Compound; Case; Theory; Remark; Result
bare Mo(110); reaction BuSH → C4H9S* + H* (BuSH = butanethiol), 1.12 nm² cell; rev-vdW-DF2//r²SCAN+rVV10; not checked against measurements; final-state energy with products adsorbed, relative to reactants at infinite separation -3.44 eV
reaction AlH(N(CH3)2)* → Al(N(CH3)2)* + H* on Al-terminated Al3Ta(110); -; r²SCAN+rVV10//rev-vdW-DF2; this method puts whole depositions too far uphill; reaction energy with each species adsorbed separately 0.86 eV
pristine Cu(111); "reaction Hf(NMe2)4 → Hf(NMe2)3* + NMe2* (Hf(NMe2)4 = tetrakis(dimethylamido)hafnium) at a full inhibitor layer of (dimethylamino)dimethyl(octyl)silane (bound by SiMe2(nOct)(NMe2) → SiC12H28N* + ½ H2; 1.3 per nm²), 1.48 nm² of surface per supercell"; optB88-vdW//r²SCAN+rVV10; "not checked against measurements; the inhibitors move aside, over an unknown barrier"; final-state energy with products adsorbed, relative to reactants at infinite separation 0.58 eV
amorphous SiO2 film surface with an areal OH density of 4.1/nm²; "reaction Ru(tmm)(CO)3 → Ru(tmm)(CO)2* + CO (Ru(tmm)(CO)3 = tricarbonyl(trimethylenemethane)ruthenium) at a full inhibitor layer of (3-aminopropyl)triethoxysilane (bound by APTES + H* → SiC7H18NO2* + C2H6O; 1.4 per nm²), 1.45 nm² of surface per supercell"; ωB97M-V//r²SCAN+rVV10; "not checked against measurements; one patch of a glass that a learned potential made; other bonds change too; the slab has a lower form"; "final-state energy with products adsorbed, relative to reactants at infinite separation 0.78 eV; overall reaction energy, separated reactants to separated products 0.91 eV"
the reaction Ta(N(CH3)2)N* + H* → TaN* + HN(CH3)2* on N-terminated ε-TaN(10-11); -; r²SCAN+rVV10//rev-vdW-DF2; this method puts whole depositions too far uphill; reaction energy with each species adsorbed separately 1.14 eV
Al(N(CH3)2)2Cl* → Al(N(CH3)2)Cl* + N(CH3)2* on the Al-terminated RuAl(100) surface; -; rev-vdW-DF2; this method puts whole depositions too far uphill; reaction energy with each species adsorbed separately 0.88 eV
H loss from cyclo[CCCH2CHCHCCHCH]* to the surface, giving cyclo[CCCHCHCCHCHCH]* + H*, on Rh(111); -; rev-vdW-DF2; not checked against measurements; reaction energy with each species adsorbed separately -0.32 eV
conversion of surface-bound RuOF4 and Si(CH3)3 into surface-bound RuOF3 and SiF(CH3)3 on Ru(0001); -; optB88-vdW//rev-vdW-DF2; this method puts whole depositions too far uphill; reaction energy with each species adsorbed separately -0.91 eV
amorphous Si3N4 with 4.3×10¹⁴ cm⁻² NH2 and 4.3×10¹⁴ cm⁻² NH; reaction benzotriazole → C6H4N3* + H* (by N-H scission, opening one of the surface's Si-N bonds), 1.16 nm² of surface per supercell; rev-vdW-DF2//r²SCAN+rVV10; "not checked against measurements; its edge-sharing tetrahedra may be unusually reactive; one patch of a glass that a learned potential made; the slab has a lower form"; final-state energy with products adsorbed, relative to reactants at infinite separation -0.72 eV
surface reaction CH3CH2CH* → CH3CH2C* + H* on the Si-terminated PtSi(011) surface (axes b < a < c); -; rev-vdW-DF2; "not checked against measurements; the surface itself rearranges"; reaction energy with each species adsorbed separately 0.34 eV
MoO2(NH3)* → MoO2(NH2)* + H* on the Mo/N-terminated β-Mo2N(001) surface; -; RPBE//rev-vdW-DF2; this method puts whole depositions too far uphill; reaction energy with each species adsorbed separately -0.11 eV
surface reaction cyclo[CH(O)CHCHCHCHCH](ads) → C6H6(ads) + O(ads) on Ir(211); -; RPBE//rev-vdW-DF2; not checked against measurements; reaction energy with each species adsorbed separately -1.12 eV